When a Ga atom (bonded to 4 O at 1.82 to 1.91 Å) in amorphous InGaZnO_x (In/Ga/Zn molar ratio 10/1/1) (undefected host, quenched structure no. 7) is calculated with DFT (r2SCAN) (remark: such values missed their lab check; a learned potential made the glass), the ⁷¹Ga quadrupole coupling constant (C_Q) is 17.9 MHz and the η$_Q$ is 0.08.

When the ($\mathrm{Ga_{Hf}}$ + $\mathrm{C_{O}}$) complex in ordered Hf$_{0.5}$Zr$_{0.5}$O$_2$ (Pc) (polar orthorhombic phase, Hf and Zr in alternate (001) planes, charge 0, spin 1/2, on the O site with 2 Hf and 1 Zr at a mean 2.11 Å, about C1 symmetry, nucleus: O with 2 Zr at 2.03 to 2.16 Å and 1 Hf at 2.07 Å, 2.7 Å from the atom with the most spin) is calculated with hybrid DFT (HSE06) (remark: this charge is never the stable one), the ¹⁷O isotropic hyperfine coupling constant is -12.3 MHz, the anisotropic part b of the ¹⁷O hyperfine interaction (A∥ = a$_{iso}$ + 2b) is -4.81 MHz, the ¹⁷O quadrupole coupling constant is 1.51 MHz, the quadrupolar asymmetry parameter η$_Q$ is 0.29, the spin-up minus spin-down electron count in the atom's Voronoi cell is 0.032 electrons and the integrated s spin density inside the atomic PAW sphere is 0.002 electrons.